{"compound": "cubic Y3InO (yttrium indium oxide)", "space_group": "Pm-3m", "system": "(110) slab, terminated by 2 Y, with YInO beneath", "method": "r2SCAN", "vacuum work function [eV]": 2.93}
{"compound": "hexagonal TaNb2B6 (tantalum niobium boride)", "space_group": "P6/mmm", "system": "(0001) slab, terminated by 2 B, with Ta beneath", "method": "r2SCAN", "vacuum work function [eV]": 6.25}
{"compound": "cubic Sc3InO (scandium indium oxide)", "space_group": "Pm-3m", "system": "(111) slab, O-terminated, with Sc3In beneath", "method": "r2SCAN", "vacuum work function [eV]": 4.33}
{"compound": "orthorhombic CaRhIn4 intermetallic", "space_group": "Pmma", "system": "(001) slab, Ca-terminated, with 2 In beneath", "method": "r2SCAN", "vacuum work function [eV]": 3.47}
{"compound": "tetragonal Bi2Cu2O2TeS", "space_group": "P4mm", "system": "(101) slab, Te-terminated, with O beneath", "method": "r2SCAN", "vacuum work function [eV]": 4.41}
{"compound": "tetragonal Th2Ag intermetallic", "space_group": "I4/mcm", "system": "(110) slab, terminated by half a layer of Th, with 2 Ag beneath", "method": "r2SCAN", "vacuum work function [eV]": 3.53}
{"compound": "tetragonal TiW3 intermetallic", "space_group": "P4/mmm", "system": "(100) slab, terminated by 2 W, with TiW beneath", "method": "r2SCAN", "vacuum work function [eV]": 4.99}
{"compound": "CaBe13", "space_group": "Fm-3c", "system": "(110) surface, ending in half a plane of CaBe over Be", "method": "r2SCAN", "vacuum work function [eV]": 3.77}